Simulation summary

reaction Ru(tmm)(CO)3* → Ru(tmm)(CO)2* + CO* on Ru(0001) precovered with 3.1 tmm per nm², 1.59 nm² cell, tmm: trimethylenemethane
functional: optB88-vdW//rev-vdW-DF2
remark: the same calculation in rev-vdW-DF2 missed its lab check on clean surfaces' barriers; getting through the layer probably has a higher barrier; it binds differently on the clean surface; the clean surface's value is doubtful
energy of the transition state less that on the clean surface, both relative to the gas: 3.63 eV

reaction HCOOH* + Cl* → HCOO* + HCl* on Mo(110) precovered with 8.0 Cl per nm², 1.12 nm² of surface per periodic cell
functional: optB88-vdW//rev-vdW-DF2
remark: the same calculation in rev-vdW-DF2 missed its lab check on clean surfaces' barriers; the barrier may be far too high, as the path may not begin at the reactant's lowest pose; the layer rearranges into a higher form than its reference, and a lower one may exist; it binds differently on the clean surface
energy of the transition state less that on the clean surface, both relative to the gas: 2.11 eV